Simulation summary

subsurface interstitial F under the Si-terminated NiSi2(111) surface, the most weakly bound atom of an adsorbed layer of 5.9 F atoms/nm² (3 per cell), with the others left on the surface, most stable site 2.58 to 5.16 Å deep
functional: rev-vdW-DF2
height h of F above the top atoms of the bare surface: -5.46 angstrom
nearest-neighbor F–Si distance: 2.30 angstrom
nearest-neighbor F–Ni distance: 2.73 angstrom
distance between F and its nearest F neighbour in the adsorbed layer: 7.61 angstrom
net Bader charge of F: -0.90 e

TS geometry for migration of atomic fluorine into the Ti5Si3(0001) surface terminated by both Si and Ti, 5 F adatoms per cell (10.4 per nm²), the least tightly bound one between its lowest-energy adsorbed and absorbed (up to 2.15 Å deep) states, the rest staying on the surface
functional: rev-vdW-DF2
height h of F above the top atoms of the bare surface: 0.56 angstrom
nearest-neighbor F–Ti distance: 1.94 angstrom
r(F–F) to the nearest neighbouring F atom: 2.38 angstrom
distance between F and its nearest F neighbour in the adsorbed layer: 2.38 angstrom
net Bader charge of F: -0.78 e